Calculated properties

Task: estimate the derived from a calculation of effective masses (r2SCAN on HSE06+D3's structure, without spin-orbit coupling) result for Cd5S4Br2 (P-4m2).
Answer: average in-plane electron effective mass (r2SCAN) 0.21 m₀

Q: What does HSE give for Cd3O2S (Cmcm)?
A: The calculated E_g is 1.3 eV.